{"compound": "single gas-phase pair of neutral Tc and Tl atoms", "system": "lowest electronic state found, classical scattering by the repulsive part of the potential, by centre-of-mass energy", "method": "scalar-relativistic PBE0", "remark": "not checked against measurements", "transport cross section at 100 eV [Å²]": 5.62, "transport cross section at 300 eV [Å²]": 3.60, "transport cross section at 1000 eV [Å²]": 2.08, "transport cross section at 3000 eV [Å²]": 1.17}
{"compound": "single gas-phase pair of neutral H and Ba atoms", "system": "lowest electronic state found, classical scattering by the repulsive part of the potential, by centre-of-mass energy", "method": "scalar-relativistic CCSD(T)", "remark": "not checked against measurements", "transport cross section at 100 eV [Å²]": 1.42, "transport cross section at 300 eV [Å²]": 0.632}
{"compound": "single gas-phase pair of neutral Ti and Sb atoms", "system": "lowest electronic state found, classical scattering by the repulsive part of the potential, by centre-of-mass energy", "method": "scalar-relativistic PBE0", "remark": "not checked against measurements", "transport cross section at 100 eV [Å²]": 4.67, "transport cross section at 300 eV [Å²]": 2.82, "transport cross section at 1000 eV [Å²]": 1.45, "transport cross section at 3000 eV [Å²]": 0.742}
{"compound": "single gas-phase pair of neutral O and Zr atoms", "system": "lowest electronic state found, classical scattering by the repulsive part of the potential, by centre-of-mass energy", "method": "scalar-relativistic PBE0", "remark": "not checked against measurements", "transport cross section at 100 eV [Å²]": 2.53, "transport cross section at 300 eV [Å²]": 1.59, "transport cross section at 1000 eV [Å²]": 0.786, "transport cross section at 3000 eV [Å²]": 0.351}